Computed values

| compound | symmetry | method | formation energy [eV/atom] |
|---|---|---|---|
| La4OZn2 | I4/mmm | MACE-MPA-0 (machine-learned potential) | -0.98 |